Simulation summary

* CdI2-type MnI2, at 6 gigapascals: rev-vdW-DF2 (remark: not the ground state) net magnetization 1.7 Bohr magnetons per atom
* MoFe2Al [Fm-3m], at the lattice parameters of CrFe2Al: DFT (PBE) net magnetization 0.2 Bohr magnetons per atom
* cubic SrVO3: DFT (PBEsol) (remark: doubtful: the k-mesh, or the interpolation on it, may be too coarse) net magnetization 0.1 Bohr magnetons per atom
* HfTi2WO8 [Imm2]: DFT-LDA net magnetization 0.1 Bohr magnetons per atom
* HfCrNbN3 [Imm2], at 16 gigapascals: DFT (PBE) net magnetization 0.3 Bohr magnetons per atom
* Pd2MnPt3Ni2 [Cmmm], at the lattice parameters of Fe2MnPt3Ni2: LDA (VWN) net magnetization 0.5 Bohr magnetons per atom
* FeCo2Ni [Cmmm], (001) in-plane biaxial strain of -0.5%: DFT-LDA net magnetization 1.7 Bohr magnetons per atom
* MnNiCl4 [Cmmm], +1.5% shear strain between [001] and [010]: DFT (PBE) net magnetization 0.5 Bohr magnetons per atom